Task: estimate the r²SCAN result for FeSn4 (P4/mcc, No. 124) ((001)-plane biaxial strain: +1.5%) (remark: doubtful).
Answer: N(E) within ~0.2 eV of EF 0.448 states/eV per atom, energy difference ΔE with respect to the unstrained lattice 6.206 meV/atom and direction-averaged in-plane stress σip (positive for tension) 2.818 GPa

Q: What does HSE give for ordered RbTe0.75Se0.25 (Pm, No. 6) ((001)-plane biaxial strain: -1.5%)?
A: The d_max from Rb to its first coordination shell is 4.141 Å and the strain component in the direction normal to (001) is 1.098 %.

Task: estimate the GGA-PBEsol result for In5AuAlN7 (R3m, No. 160).
Answer: N(E) within ~0.4 eV of EF 0.198 states/eV per atom

Q: What does r²SCAN give for HfWO5 (C2/m, No. 12) (ε_[001] = -0.5%, uniaxial)?
A: The d_max from O to its first coordination shell is 2.248 Å and the mean transverse strain ε_trans is 0.192 %.

Task: estimate the GGA-PBEsol result for Mn2Ag3Al (P4mm, No. 99).
Answer: enthalpy of formation 0.15 eV atom⁻¹

Q: What does SevenNet-0 (machine-learned potential) give for HfMn2P2 (I4/mmm, No. 139)?
A: The volume is 13.1 Å³/atom.

Q: What does GGA-PBEsol give for KLi2LaBi2 (P-3m1, No. 164)?
A: The calculated density is 5.686 g cm⁻³, the mean NN distance is 3.034 Å, the unit cell dimension a is 4.847 Å, the length of lattice vector c is 8.754 Å and the average distance from the K site to its 14 nearest neighbors is 3.796 Å.

Task: estimate the PBEsol+SOC result for Co4Si (I4/m, No. 87) (in the ferromagnetic phase).
Answer: N(E) within ~0.4 eV of EF 1.299 states/eV per atom, maximum atom-resolved spin moment 1.177 Bohr magnetons and largest magnitude of the atomic orbital moment μL 0.058 Bohr magnetons

Task: estimate the r²SCAN+D3(BJ) result for TiSn2Pt2Se10 (C2/m, No. 12).
Answer: enthalpy of formation -0.60 eV atom⁻¹

Task: estimate the r²SCAN result for Ta6WPd (I4/mmm, No. 139).
Answer: N(E) within ~0.2 eV of EF 0.540 states/eV per atom, GH 84.33 GPa, E_VRH 224.6 GPa, C11 355.2 GPa, C12 154.7 GPa and C13 176.9 GPa

Task: estimate the HSE06+D3(BJ) result for As4SO7 (P-1, No. 2) (pressurized to 6 GPa).
Answer: theoretical smallest valence-to-conduction band gap at the same k-point 3.649 eV

Task: estimate the DFT-LDA result for CuZnInSe3 (Cm, No. 8).
Answer: theoretical E_gap 0.00 eV

Q: What does r²SCAN give for Ni2CuSn4 (R-3m, No. 166)?
A: The bulk elastic modulus is 100 GPa.

Task: estimate the GGA-PBEsol result for ordered Ga0.6Al0.4P0.8Sb0.2 (Imm2, No. 44).
Answer: aggregate shear-wave velocity VS 3.367 km/s and elastic Debye temperature θD 398.9 K

Task: estimate the PET-OMat-S (machine-learned potential) result for Na2Li2TiS2O2 (C2/m, No. 12).
Answer: volume 14.1 Å³/atom

Task: estimate the HSE result for Sr2MgTe3 (P-3m1, No. 164) (P3m1 ordered phase, 33% dissimilar pairs).
Answer: unit cell dimension a 4.544 Å, length of lattice vector c 11.21 Å, calculated density 4.825 g cm⁻³ and mean NN distance 3.178 Å